1. BiNaSTe [R3m]: r2SCAN+rVV10 shifted to the HSE06 gap no(589 nm) 4.43, nc(589 nm) 3.59
2. AgF₄MgNa [Imma]: r2SCAN shifted to the HSE06 gap refractive index along the a axis at 589 nm 1.47, refractive index for 589 nm light polarised parallel to the b-axis 1.46, nc(589 nm) 1.47
3. C₁₀H₈ClN [Pca2₁]: r2SCAN+rVV10 shifted to the HSE06 gap refractive index along the a axis at 589 nm 1.88, refractive index for 589 nm light polarised parallel to the b-axis 1.92, nc(589 nm) 2.03
4. AsCaSbSrZn [Cmc2₁]: r2SCAN+rVV10 shifted to the HSE06 gap refractive index along the a axis at 589 nm 3.76, refractive index for 589 nm light polarised parallel to the b-axis 3.82, nc(589 nm) 3.53
5. AgCl₆KZn₂ [C2/c]: r2SCAN+rVV10 shifted to the HSE06 gap principal refractive index at 589 nm (40° from a) 1.72, refractive index for 589 nm light polarised parallel to the b-axis 1.73, refractive index at 49° from [001] at a wavelength of 589 nm 1.75
6. Li₂MgO₆Se₂ [P3̄]: r2SCAN+rVV10 shifted to the HSE06 gap no(589 nm) 1.81, nc(589 nm) 1.67
7. F₆FeSn₂ [P1̄]: r2SCAN+U+rVV10 shifted to the HSE06 gap refractive index n for 589 nm light polarised nearly normal to the b–c plane 1.81, refractive index at 52° from [001] at a wavelength of 589 nm 1.89, refractive index n at 24° from [010] (λ = 589 nm) 1.90
8. CaCu₆La₄S₁₀ [P1̄]: r2SCAN shifted to the HSE06 gap principal refractive index at 589 nm (31° from a) 2.89, refractive index n at 45° from [010] (λ = 589 nm) 2.99, refractive index n at 46° from [010] (λ = 589 nm) 3.03
9. CaClSTl [R3m]: r2SCAN+rVV10 shifted to the HSE06 gap no(589 nm) 2.30, nc(589 nm) 2.29
10. BiK₂PmSe₄ [P2/m]: r2SCAN+rVV10 shifted to the HSE06 gap refractive index at 589 nm nearly normal to the ab plane 2.65, principal refractive index at 589 nm (5° from a) 2.97, refractive index for 589 nm light polarised parallel to the b-axis 3.03